| Compound | Space group | Case | Theory | Remark | Specific surface energy [J m⁻²] | experimental value |
|---|---|---|---|---|---|---|
| FeB-type TiSi | Pnma | (100) surface, 12.8 Å film | rev-vdW-DF2 | doubtful: it includes the strain energy of another functional's geometry | 2.70 | - |
| GaSb-I(110) surface | - | thickness t = 11.0 Å | PET-OMat-S+D3(BJ) (machine-learned potential) | - | 0.67 | - |
| ordered Mg0.8Cd0.2Ag(110) surface | P4/mmm | thickness t = 9.5 Å | r²SCAN+rVV10 | doubtful: it includes the strain energy of another functional's geometry | 1.07 | - |
| LiSbF2Br2(100) surface | Pmn2_1 | thickness t = 7.8 Å | rSCAN | doubtful: it includes the strain energy of another functional's geometry | 0.01 | - |
| zinc-blende GaP(110) surface | - | thickness t = 11.7 Å | DFT-PBE | - | 0.75 | surface energy 1.9 J/m² (zinc-blende, (110) face) |
| Na3N(11-20) surface | P6/mmm | thickness t = 8.9 Å | RPBE+D3 | doubtful: it includes the strain energy of another functional's geometry | 0.56 | - |
| TiMoSi2(010) surface | P2_1/m | thickness t = 4.0 Å | DFT-PBE | doubtful: it includes the strain energy of another functional's geometry | 1.89 | - |
| NiAl3(11-20) surface | R-3m | thickness t = 8.6 Å | MEAM (force field) | - | 1.15 | - |
| rutile VO2 | P42/mnm | (001) surface, 5.6 Å film | DFT-PBEsol | - | 1.24 | - |
| Mn(111) surface | Fm-3m | thickness t = 18.2 Å | revPBE | doubtful: it includes the strain energy of another functional's geometry | 2.46 | - |
| MoSi2-type FeAl2 | I4/mmm | (100) surface, 4.5 Å film | MEAM (force field) | - | 1.54 | - |
| zinc-blende GaN | F-43m | (110) surface, 9.5 Å film | Tersoff (force field) | - | 2.04 | - |
| Ta6C2N | P312 | (11-20) surface, 10.8 Å film | DFT-PBEsol | doubtful: it includes the strain energy of another functional's geometry | 3.84 | - |
| stishovite (SiO2) | P4_2/mnm | (100) facet, thickness t = 10.5 Å | LAK | doubtful: it includes the strain energy of another functional's geometry | 1.31 | SiO2 (phase not stated): mean surface energy 0.307 J/m² (silica) |
| In3Cu5O4(100) surface | P2 | thickness t = 4.5 Å | DFT-PBE | - | 0.40 | - |
| PtPdSi2(010) surface | Pmc2_1 | thickness t = 12.0 Å | DFT-r2SCAN | - | 2.09 | - |